Computed values

At the r2SCAN+rVV10 level, the etch step *ReBr + *Br → ReBr2(g) (the Re is an adatom, and takes Br from the terrace) on Re(0001) with 1.0×10¹⁴ cm⁻² Br adsorbed on the terrace (1.05 nm² supercell) (remark: not checked against measurements; a higher saddle may lie on the way; the open-shell product is less sure) shows an E_a,overall (largest rise from any state to a later one, incl. desorption) of 6.33 eV.